Simulation summary

## In₆CuCo₂Ni₆ in R-3
r2SCAN results
density of states within about 0.4 eV of the Fermi energy: 0.579 states/eV per atom
spin polarisation near the Fermi level: -20.23 %
maximum local spin moment: 2.091 μ_B
energy of mixing ΔE_mix (reference states: Ni₂CuIn₂ and Ni₂CoIn₂, both in space group P-3m1): -3.392 meV per atom

## BaIn3Bi in I4mm
OFR2 results
remark: doubtful: it includes the strain energy of another functional's geometry
heat of formation: -0.39 eV atom⁻¹

## BiYBa(001) slab in I4/mmm, d_slab = 9.1 Å
HSEsol results
theoretical bandgap: 0.00 eV

## GaZn₂Nb in P4/mmm
r2SCAN results
cell length a: 3.874 Å
lattice constant c: 3.990 Å

## Zn₂CuRh₃ in Cmmm
PBEsol results
remark: without LO-TO splitting
top zone-centre optical mode: 255 1/cm

## RhAl6Ge2 in P31m, neutral Ge vacancy, 54-atom cell
HISS results
density of states within about 0.4 eV of the Fermi energy: 0.197 states/eV per atom

## ordered ScTa₀.₇₅Nb₀.₂₅O₄ in C2
r2SCAN results
median photon energy of the optical transitions: 7.813 eV
energy of mixing ΔE_mix (reference states: ScTaO₄ and ScNbO₄, both in space group Pnc2): 0.485 meV per atom

## filled skutterudite Fe₄ThP₁₂, neutral Fe vacancy, 34-atom host supercell
r2SCAN results
average displacement of first-nearest-neighbor atoms away from the defect site: 0.059 Å
maximum host-atom displacement Δr_max: 0.069 Å

## In₅Ti₄Sc(110) slab in P4/mmm, d_slab = 8.5 Å
r2SCAN results
theoretical bandgap: 0.00 eV

## IrBaGe(100) slab in P4/nmm, d_slab = 6.3 Å
LDA results
E_vac − E_F: 1.96 eV

## InLaOSe₂ in Aem2
HSE06 results
atomic volume: 23.1 Å³ per atom

## RhRuZrMg(110) slab in F-43m, d_slab = 6.7 Å
HSE06 results
density of states within about 0.2 eV of the Fermi energy: 0.468 states/eV per atom

## Cu₃Fr₃As₂ in R-3m, Ge-on-As substitution, 1/8 substitution
ωB97X results
theoretical occupied-unoccupied gap: 4.955 eV
total magnetic moment per cell: 1 μ_B
maximum local spin moment: 0.236 μ_B

## Y₂GeSb, film with its surfaces parallel to the (001) planes, thickness ≈ 8 Å, indices referred to the ordered cell
PBEsol results
cell length a: 4.335 Å
b-axis length: 22.89 Å
mean nearest-neighbor separation: 2.869 Å
distance between the outermost atomic planes: 6.845 Å

## Ni₁₂Pt₂Ge₇ in P-6
r2SCAN results
density of states within about 0.4 eV of the Fermi energy: 0.440 states/eV per atom

## Pt₃Rh(100) slab in I4/mmm, d_slab = 9.7 Å
HSE12s results
remark: doubtful: it includes the strain energy of another functional's geometry
surface energy γ: 2.17 J/m²